Computed values

| formula | symmetry | system | experimental value | theory | result |
|---|---|---|---|---|---|
| monoclinic CaO6Sr2W | - | - | - | PBE | density 5.79 g/cm³; energy above competing phases -41 meV/atom; cohesive energy 6.03 eV/atom |
| Al3Ni2Y | P6/mmm, hexagonal | without spin polarization | - | PBE | density 4.97 g/cm³; cohesive energy 4.64 eV/atom; states at Fermi level 0.51 per eV per atom |
| FeLiO4Si | Pc, monoclinic | - | - | r2SCAN+U | density 3.04 g/cm³; energy above competing phases 69 meV/atom |
| HgS4SnSr | Ama2, orthorhombic | - | HgS4SnSr (orthorhombic): density = 4.966 g/cm³ (calculated from X-ray cell) | r2SCAN+rVV10 | density 4.92 g/cm³; energy above competing phases 18 meV/atom; cohesive energy 3.64 eV/atom |
| Hg3Te2Cl2 | I213 | - | density = 7.12 g/cm³ (powder) | r2SCAN | density 7.28 g/cm³; energy above competing phases -47 meV/atom; cohesive energy 1.75 eV/atom |
| K2FeCl6 | Fm-3m | - | - | PBE | density 2.39 g/cm³; cohesive energy 2.96 eV/atom |
| F6LuNaTl2 | Fm-3m, cubic | - | - | r2SCAN | density 7.17 g/cm³; energy above competing phases 15 meV/atom; cohesive energy 4.59 eV/atom |
| GaO4V | Imma, orthorhombic | - | - | r2SCAN | density 5.03 g/cm³; energy above competing phases 29 meV/atom; cohesive energy 5.45 eV/atom |
| CsSbTeO6 | Imma | - | - | PBEsol | density 5.89 g/cm³ |
| CsScF4 | P4/mmm | - | - | r2SCAN+rVV10 | density 3.86 g/cm³; energy above competing phases 14 meV/atom; cohesive energy 5.35 eV/atom |
| PbB2O3F2 | P-3 | - | - | r2SCAN+rVV10 | density 5.89 g/cm³; energy above competing phases 90 meV/atom; cohesive energy 5.80 eV/atom |
| LiNi2O6Rh | C2/m, monoclinic | - | - | r2SCAN | density 5.17 g/cm³; energy above competing phases 75 meV/atom; cohesive energy 4.49 eV/atom |
| CdIr2Se4 | Fd-3m, cubic | without spin polarization | - | r2SCAN | density 8.74 g/cm³; cohesive energy 4.11 eV/atom |
| ordered Cs0.5Li0.5OsO3 | P6_3/mmc, hexagonal | - | - | r2SCAN | density 7.41 g/cm³; energy above competing phases 108 meV/atom; cohesive energy 4.92 eV/atom |
| Li2NdSi2 | P4/mmm, tetragonal | - | - | PBE | density 3.65 g/cm³; energy above competing phases 97 meV/atom; states at Fermi level 0.50 per eV per atom |
| La2S5Zr | Pmc2_1, orthorhombic | - | La2S5Zr (Pnma): density = 5.065 g/cm³ (X-ray) | r2SCAN | density 4.86 g/cm³; cohesive energy 5.78 eV/atom |
| AlBO3 | C2/c, monoclinic | - | - | r2SCAN | density 3.81 g/cm³; energy above competing phases 50 meV/atom; cohesive energy 6.57 eV/atom |
| Li3MnN3Sr | R-3, rhombohedral | - | - | r2SCAN | density 3.67 g/cm³; energy above competing phases -18 meV/atom; cohesive energy 3.78 eV/atom |
| PbSb2Te5Tl2 | R3m, rhombohedral | - | - | r2SCAN+rVV10 | density 7.37 g/cm³; energy above competing phases 13 meV/atom; cohesive energy 2.87 eV/atom |
| BaTa2O6 | P-31m | - | BaTa2O6 (hexagonal, P6/mmm): density = 7.65 g/cm³ (experimental density) | r2SCAN | density 7.02 g/cm³; energy above competing phases 17 meV/atom; cohesive energy 7.15 eV/atom |
| PbHfF6 | P-6 | - | - | r2SCAN+rVV10 | density 7.26 g/cm³; energy above competing phases 89 meV/atom; cohesive energy 5.38 eV/atom |
| CdEu4S5 | I4/m, tetragonal | - | - | PBE | density 5.83 g/cm³; energy above competing phases 65 meV/atom; cohesive energy 4.19 eV/atom; states at Fermi level 0.98 per eV per atom |
| CoGdO3 | Pnma, orthorhombic | - | density = 8.397 g/cm³ (perovskite, from unit-cell volume) | r2SCAN | density 8.33 g/cm³; energy above competing phases -16 meV/atom; cohesive energy 6.00 eV/atom |
| MgNaP | P-62m, hexagonal | - | - | r2SCAN+rVV10 | density 2.21 g/cm³; energy above competing phases 106 meV/atom; cohesive energy 2.82 eV/atom |
| hexagonal perovskite Cl3CoRb | - | - | - | r2SCAN+U | density 3.24 g/cm³; energy above competing phases -4 meV/atom |
| HgKSb | P6_3/mmc, hexagonal | - | - | r2SCAN+rVV10 | density 5.99 g/cm³; energy above competing phases -53 meV/atom; cohesive energy 1.93 eV/atom; states at Fermi level 0.03 per eV per atom |
| Na3EuCl6 | R-3 | - | - | r2SCAN | density 2.63 g/cm³; energy above competing phases 24 meV/atom; cohesive energy 3.48 eV/atom |
| rokühnite (FeCl2·2H2O) | - | - | density = 2.358 g/cm³ | r2SCAN+rVV10 | density 2.52 g/cm³; energy above competing phases -11 meV/atom; cohesive energy 3.63 eV/atom |
| double perovskite Ba2InO6Ta | - | - | - | r2SCAN | density 7.73 g/cm³; energy above competing phases -87 meV/atom; cohesive energy 6.13 eV/atom |
| Br2Cl4MnRe | C2, monoclinic | - | - | r2SCAN+U | density 4.11 g/cm³; energy above competing phases -21 meV/atom |
| AuGaNb5Ni | Fmmm, orthorhombic | - | - | r2SCAN | density 9.84 g/cm³; energy above competing phases 44 meV/atom; cohesive energy 5.60 eV/atom; states at Fermi level 0.91 per eV per atom |
| TeZn | C2/c, monoclinic | - | TeZn (F-43m): density = 5.51 g/cm³ (300 K), cohesive energy = 109 kcal/mol | PBE | density 6.00 g/cm³; energy above competing phases 189 meV/atom; cohesive energy 2.04 eV/atom |